First-principles data

crystal & symmetry & functional & result \\
\hline
Zr$_2$ZnAl & P4/mmm, #123 & DFT-PBEsol & elastic constant C13 91.75 GPa; elastic constant C33 150.5 GPa; elastic constant C44 90.36 GPa; Drude plasma energy (mean over directions) 4.458 eV; Drude plasma energy (in the basal plane) 4.992 eV; Drude plasma energy (along c) 3.129 eV \\
CsRb$_3$Pb$_4$I$_{12}$ & Pm, #6 & DFT-r2SCAN & formation energy -1.33 eV per atom \\